Simulation summary

K4BaSnSe2Te2 (Pm) was studied in PET-OMat-S+D3(BJ) (machine-learned potential), where its Voigt–Reuss–Hill shear modulus equals 4.13 GPa, its E_Hill equals 11.01 GPa, its νH equals 0.333, its longitudinal sound velocity vl (polycrystalline) equals 2.283 km s⁻¹, its speed of sound (shear waves, polycrystal) equals 1.141 km s⁻¹ and its elastic Debye temperature θD equals 108.6 K.
VTiSiC3 (#156) was studied in MACE-MPA-0 (machine-learned potential), where its Voigt–Reuss–Hill shear modulus equals 48.14 GPa, its E_Hill equals 129.7 GPa, its elastic stiffness c11 equals 235.1 GPa, its elastic stiffness c12 equals 127.7 GPa, its elastic stiffness c13 equals 69.35 GPa and its elastic stiffness c33 equals 272.1 GPa.
Within PET-MAD-S 1.6 (machine-learned potential), YAgSSe (#166) is found to have a Voigt–Reuss–Hill shear modulus of 14.26 GPa, an E_Hill of 39.97 GPa, a ΔE (vs. P21 phase) of 35.87 meV per atom, a νH of 0.401, a longitudinal sound velocity vl (polycrystalline) of 3.983 km s⁻¹ and a speed of sound (shear waves, polycrystal) of 1.618 km s⁻¹.
NbTi2Mo3 (#38) was studied in PET-OMAD-S (machine-learned potential), where its Voigt–Reuss–Hill shear modulus equals 34.44 GPa, its E_Hill equals 96.80 GPa, its νH equals 0.405, its longitudinal sound velocity vl (polycrystalline) equals 5.076 km s⁻¹, its speed of sound (shear waves, polycrystal) equals 2.024 km s⁻¹ and its elastic Debye temperature θD equals 272.7 K.
MgAs2O6 (#162) was studied in DFT-r2SCAN, where its Voigt–Reuss–Hill shear modulus equals 92.92 GPa, its E_Hill equals 232.5 GPa, its elastic stiffness c11 equals 390.5 GPa, its elastic stiffness c12 equals 147.0 GPa and its elastic stiffness c13 equals 58.46 GPa.
MgCaO2 (#59) was studied in DFT-r2SCAN, where its Voigt–Reuss–Hill shear modulus equals 92.69 GPa, its E_Hill equals 226.7 GPa, its νH equals 0.223, its longitudinal sound velocity vl (polycrystalline) equals 8.686 km s⁻¹ and its speed of sound (shear waves, polycrystal) equals 5.186 km s⁻¹.
Within rVV10, Sn2Bi2STe4 (P-3m1) is found to have a Voigt–Reuss–Hill shear modulus of 21.51 GPa, an E_Hill of 54.06 GPa, an elastic stiffness c11 of 71.43 GPa, an elastic stiffness c12 of 21.40 GPa and an elastic stiffness c13 of 26.02 GPa.
Within PET-MAD-S 1.6 (machine-learned potential), Nb2WSi6 (#21) is found to have a Voigt–Reuss–Hill shear modulus of 150.5 GPa, an E_Hill of 352.9 GPa, a νH of 0.172, a longitudinal sound velocity vl (polycrystalline) of 7.330 km s⁻¹, a speed of sound (shear waves, polycrystal) of 4.611 km s⁻¹ and an elastic Debye temperature θD of 626.6 K.
Within DFT-PBEsol, Pb4SSeTe2 (#166) is found to have a Voigt–Reuss–Hill shear modulus of 28.64 GPa, an E_Hill of 72.21 GPa, an elastic stiffness c11 of 87.11 GPa, an elastic stiffness c12 of 25.67 GPa and an elastic stiffness c13 of 39.09 GPa.
GaAl2P2Sb (P3m1) was studied in PET-MAD-S 1.6 (machine-learned potential), where its Voigt–Reuss–Hill shear modulus equals 38.40 GPa, its E_Hill equals 97.06 GPa, its elastic stiffness c11 equals 123.8 GPa, its elastic stiffness c12 equals 42.89 GPa, its elastic stiffness c13 equals 35.39 GPa and its elastic stiffness c33 equals 141.8 GPa.
Within PET-OMat-S (machine-learned potential), Y5ScSe3S3 (Cm) is found to have a Voigt–Reuss–Hill shear modulus of 46.87 GPa, an E_Hill of 118.0 GPa, a highest zone-center phonon frequency of the computed cell of 315.8 cm⁻¹, a ΔE_mix vs. R3m Sc2SeS and R3m Y2SeS of 14.52 meV per atom, a νH of 0.259 and a longitudinal sound velocity vl (polycrystalline) of 5.302 km s⁻¹.
Within PET-OMat-S (machine-learned potential), Ag2GeSSe2 (Cmc21) is found to have a Voigt–Reuss–Hill shear modulus of 12.75 GPa, an E_Hill of 34.91 GPa, a νH of 0.369, a longitudinal sound velocity vl (polycrystalline) of 3.414 km s⁻¹, a speed of sound (shear waves, polycrystal) of 1.557 km s⁻¹ and an elastic Debye temperature θD of 178.3 K.
Within SevenNet-0+D3(BJ) (machine-learned potential), SiSbSe3 (R-3) is found to have a Voigt–Reuss–Hill shear modulus of 11.98 GPa, an E_Hill of 30.91 GPa, an elastic stiffness c11 of 57.56 GPa, an elastic stiffness c12 of 23.33 GPa, an elastic stiffness c13 of 11.74 GPa and an elastic stiffness c33 of 29.39 GPa.
Within PET-OMAD-S (machine-learned potential), ZrSc2Al9 (#164) is found to have a Voigt–Reuss–Hill shear modulus of 61.31 GPa, an E_Hill of 149.1 GPa, a highest zone-center phonon frequency of the computed cell of 330.6 cm⁻¹, a ΔE_mix vs. Pm-3m ScAl3 and Pm-3m ZrAl3 of -7.231 meV per atom, a νH of 0.216 and a longitudinal sound velocity vl (polycrystalline) of 6.976 km s⁻¹.
Within PET-OMat-S (machine-learned potential), TaW2N3 (#155) is found to have a Voigt–Reuss–Hill shear modulus of 163.9 GPa, an E_Hill of 424.3 GPa, an elastic stiffness c11 of 600.5 GPa, an elastic stiffness c12 of 203.7 GPa, an elastic stiffness c13 of 231.4 GPa and an elastic stiffness c33 of 564.7 GPa.
Within SevenNet-0 (machine-learned potential), MgCdZn4Te6 (#156) is found to have a Voigt–Reuss–Hill shear modulus of 13.78 GPa, an E_Hill of 37.10 GPa, an elastic stiffness c11 of 62.10 GPa, an elastic stiffness c12 of 31.00 GPa, an elastic stiffness c13 of 27.50 GPa and an elastic stiffness c33 of 66.26 GPa.
Sc4Ti4SiGe3 (I4mm) was studied in PET-OMat-S (machine-learned potential), where its Voigt–Reuss–Hill shear modulus equals 52.60 GPa, its E_Hill equals 133.1 GPa, its highest zone-center phonon frequency of the computed cell equals 314.1 cm⁻¹, its ΔE_mix vs. P4/nmm ScTiSi and P4/nmm ScTiGe equals 0.358 meV per atom, its νH equals 0.266 and its longitudinal sound velocity vl (polycrystalline) equals 5.980 km s⁻¹.
VIrAl2 (#123) was studied in PET-OMAD-S (machine-learned potential), where its Voigt–Reuss–Hill shear modulus equals 32.47 GPa, its E_Hill equals 91.74 GPa, its elastic stiffness c11 equals 187.5 GPa, its elastic stiffness c12 equals 179.6 GPa, its elastic stiffness c13 equals 159.6 GPa and its elastic stiffness c33 equals 206.1 GPa.
Within MACE-MPA-0 (machine-learned potential), ZrAuGe2 (#129) is found to have a Voigt–Reuss–Hill shear modulus of 61.77 GPa, an E_Hill of 160.4 GPa, an elastic stiffness c11 of 203.8 GPa, an elastic stiffness c12 of 117.9 GPa, an elastic stiffness c13 of 92.00 GPa and an elastic stiffness c33 of 186.8 GPa.
CaCdAsCl (#166) was studied in PET-OMAD-S+D3(BJ) (machine-learned potential), where its Voigt–Reuss–Hill shear modulus equals 24.14 GPa, its E_Hill equals 62.07 GPa, its elastic stiffness c11 equals 93.97 GPa, its elastic stiffness c12 equals 45.08 GPa, its elastic stiffness c13 equals 35.80 GPa and its elastic stiffness c33 equals 47.35 GPa.
Within DFT (LDA), MgHg2ZnTe4 (#115) is found to have a Voigt–Reuss–Hill shear modulus of 15.73 GPa, an E_Hill of 42.40 GPa, an elastic stiffness c11 of 73.25 GPa, an elastic stiffness c12 of 27.01 GPa and an elastic stiffness c13 of 39.78 GPa.
CaMg5Sb4 (P-3m1) was studied in PET-MAD-S 1.6 (machine-learned potential), where its Voigt–Reuss–Hill shear modulus equals 20.68 GPa, its E_Hill equals 53.34 GPa, its elastic stiffness c11 equals 75.14 GPa, its elastic stiffness c12 equals 36.79 GPa, its elastic stiffness c13 equals 21.11 GPa and its elastic stiffness c33 equals 73.56 GPa.
NaYSSe (#160) was studied in MACE-MPA-0 (machine-learned potential), where its Voigt–Reuss–Hill shear modulus equals 24.16 GPa, its E_Hill equals 59.72 GPa, its elastic stiffness c11 equals 89.01 GPa, its elastic stiffness c12 equals 23.15 GPa, its elastic stiffness c13 equals 17.28 GPa and its elastic stiffness c33 equals 55.98 GPa.
ZnCd4Se5 (R3m) was studied in PET-MAD-S 1.6 (machine-learned potential), where its Voigt–Reuss–Hill shear modulus equals 16.62 GPa, its E_Hill equals 44.87 GPa, its elastic stiffness c11 equals 74.71 GPa, its elastic stiffness c12 equals 36.77 GPa, its elastic stiffness c13 equals 35.43 GPa and its elastic stiffness c33 equals 85.23 GPa.